First-principles data

[r2SCAN+rVV10] Ta2O4ICl in Amm2: net moment = 0.00 μB per atom
[r2SCAN+rVV10] AgZn2GaTe4 in No. 82: net moment = 0.00 μB per atom